Simulation summary

Within BEEF-vdW, Cl<sub>O</sub> (next to 1 Mg and 3 Mo) in MgMo<sub>2</sub>O<sub>5</sub> in Cmcm, orthorhombic (site fraction 1/30) (remark: doubtful: the cells may differ in a second way, such as a distortion that only some of them made, so their differences needn't come from the stated change) is found to have an electronic density of states near the Fermi level (within about 0.4 eV) of 0.338 states/eV per atom.
Within HSE12, Zr<sub>4</sub>PtSi in P4/mcc, tetragonal is found to have a theoretical band gap of 0.0 eV.
A (100) slab of KCO<sub>2</sub>H in Cmcm, orthorhombic (5.8 Å thick film) was studied in PBEsol, where its E<sub>vac</sub> − E<sub>CBM</sub> equals 2.2 eV.
Within BEEF-vdW, B2 ScIr is found to have a theoretical energy gap between occupied and unoccupied states of 0.000 eV.
Y<sub>3</sub>BiO<sub>4</sub>Se<sub>2</sub> in Amm2, orthorhombic was studied in HSE06, where its atomic volume equals 18 Å^3/atom.
Ca<sub>Mg</sub> (10-fold site) in BaMg<sub>8</sub>Al<sub>4</sub> in I4/mmm, tetragonal (site fraction 1/32) was studied in r2SCAN+SOC (remark: doubtful: it includes the strain energy of another functional's geometry), where its energy of substitution equals 0.3 eV.
A (010) slab of Zr<sub>2</sub>Pt<sub>2</sub>Ga in C2/c, monoclinic (5.6 Å thick film) was studied in PBEsol, where its work function equals 3.8 eV.
Within r2SCAN, Cd substituting for Sr in infinite-layer SrCuO2 in P4/mmm (1 in 8) (remark: doubtful: it includes the strain energy of another functional's geometry) is found to have an energy of substitution of 4.4 eV.
The (010) surface of BaAg5Ga2 in Immm (7.5 Å film) was studied in PBEsol (remark: doubtful), where its electronic density of states near the Fermi level (within about 0.2 eV) equals 0.486 states/eV per atom.
A (11-20) slab of MgScAu<sub>2</sub>Si<sub>2</sub> in P-6m2, hexagonal (8.4 Å thick film) was studied in optB88-vdW, where its work function equals 4.5 eV.
U<sub>2</sub>Fe<sub>2</sub>Sn in P4/mbm, tetragonal was studied in LDA (remark: doubtful: the average over energy may be far from the value at the Fermi level itself, and can even change the other way), where its electronic density of states near the Fermi level (within about 0.4 eV) equals 1.503 states/eV per atom.
Neutral V<sub>Cu</sub> in LiSr<sub>2</sub>CuO<sub>4</sub> in P4/mmm, tetragonal (32-site supercell) was studied in PBEsol+U (remark: doubtful: the moment doesn't fit the electron count, so bands are partly filled on this k-mesh), where its net μ<sub>spin</sub> per cell equals 2.778 Bohr magnetons and its largest local magnetic moment (spin contribution) equals 0.408 Bohr magnetons.
Cs<sub>2</sub>PtI<sub>2</sub>Br<sub>2</sub> in Pmm2, orthorhombic was studied in r2SCAN, where its bulk modulus B equals 9 GPa.
Within HISS, a (100)-oriented slab of BaTiNiAs<sub>2</sub> (roughly 12 angstroms thick) (remark: doubtful) is found to have a valence band maximum below the vacuum level of 3.9 eV.
Neutral V<sub>Cd</sub> (site 6 of 6) in CdS in P1, triclinic (36-site supercell, μ_Cd at the Cd-rich limit) was studied in TM (remark: doubtful: it includes the strain energy of another functional's geometry), where its formation energy equals 3.8 eV.
Within PBEsol, the (100) surface of Cs2CuMnCl6 in I4/mmm (7.2 Å film) is found to have an E<sub>vac</sub> − E<sub>CBM</sub> of 4.9 eV.